{"compound": "Sr5Cd3Sb3F7", "space_group": "P4/nmm, #129", "method": "HSE06 with spin-orbit coupling where it matters, at 300 K", "valence-band DOS effective mass md* from HSE06 [m_0]": 0.73}
{"compound": "SrCdAsF", "space_group": "P4/nmm", "method": "HSE06 with spin-orbit coupling where it matters, at 300 K", "valence-band DOS effective mass md* from HSE06 [m_0]": 1.18}